First-principles data

Sr2LaMg9 (R-3m) was studied in r²SCAN, where its Sr 4d contribution to N(E_F) in states per eV per Sr atom equals 1.11, its La 5d contribution to N(E_F) in states per eV per La atom equals 1.51 and its La 4f contribution to N(E_F) in states per eV per La atom equals 0.14.